{"formula": "MgRu2O6", "sg": "P42/mnm", "case": "(210) surface", "xc": "r²SCAN", "surface formation energy [J/m²]": 1.31}
{"formula": "CaCd3O4", "sg": "Cmmm", "case": "(201) surface", "xc": "r²SCAN", "surface formation energy [J/m²]": 0.76}
{"formula": "MnRu3", "sg": "P63/mmc", "case": "(10-13) surface", "xc": "r²SCAN", "surface formation energy [J/m²]": 2.73}
{"formula": "SnO (stannous oxide)", "sg": "Cmcm, orthorhombic", "case": "(010) slab", "xc": "r2SCAN+rVV10", "surface formation energy [J/m²]": 0.15}
{"formula": "MnFeB", "sg": "C2/m", "case": "(100) surface", "xc": "r²SCAN", "surface formation energy [J/m²]": 2.31}
{"formula": "Al6Mn6Tm", "sg": "Imm2, orthorhombic", "case": "(110) slab", "xc": "r²SCAN", "surface formation energy [J/m²]": 1.73}
{"formula": "Tl2Pr", "sg": "Cmmm, orthorhombic", "case": "(010) slab", "xc": "r²SCAN", "surface formation energy [J/m²]": 0.68}
{"formula": "Co2CaGe2", "sg": "I4/mmm, tetragonal", "case": "(103) slab", "xc": "r²SCAN", "surface formation energy [J/m²]": 1.14}
{"formula": "Co6Fe5Mn", "sg": "Immm, orthorhombic", "case": "(101) slab", "xc": "r²SCAN", "surface formation energy [J/m²]": 2.89}
{"formula": "Cu2In2Se3S", "sg": "C2", "case": "(101) surface", "xc": "r²SCAN", "surface formation energy [J/m²]": 0.48}
{"formula": "Y2B4C", "sg": "Pbam", "case": "(021) surface", "xc": "r²SCAN", "surface formation energy [J/m²]": 1.81}
{"formula": "GaPtTh", "sg": "P-62m, hexagonal", "case": "(20-21) slab", "xc": "r²SCAN", "surface formation energy [J/m²]": 1.41}